Computed values

Au1 Ge1 P1 (C2, no. 5); r2SCAN meta-GGA; ratio of bulk modulus to shear modulus: 1.90; longitudinal speed of sound: 4.30 km/s; shear-wave speed c_s: 2.39 km/s; average sound speed v_avg: 2.66 km/s; θ_D: 292 K; minimal lattice thermal conductivity (k_min): 0.69 W/m-K
F7 Sr1 V1 (P2_1/m, no. 11); r2SCAN meta-GGA; ratio of bulk modulus to shear modulus: 1.96; longitudinal speed of sound: 4.84 km/s; shear-wave speed c_s: 2.67 km/s; average sound speed v_avg: 2.97 km/s; θ_D: 384 K; minimal lattice thermal conductivity (k_min): 1.1 W/m-K
Ba2 Ca3 Sr3 (Pmmm, no. 47); r2SCAN meta-GGA (remark: metallic, and in good metals electrons carry most of the heat); ratio of bulk modulus to shear modulus: 2.35; longitudinal speed of sound: 2.78 km/s; shear-wave speed c_s: 1.45 km/s; average sound speed v_avg: 1.62 km/s; θ_D: 128 K; minimal lattice thermal conductivity (k_min): 0.22 W/m-K
As5 S1 Sr8 (I-4, no. 82); r²SCAN+rVV10 (remark: metallic, and in good metals electrons carry most of the heat); ratio of bulk modulus to shear modulus: 1.74; longitudinal speed of sound: 4.05 km/s; shear-wave speed c_s: 2.31 km/s; average sound speed v_avg: 2.57 km/s; θ_D: 248 K; minimal lattice thermal conductivity (k_min): 0.51 W/m-K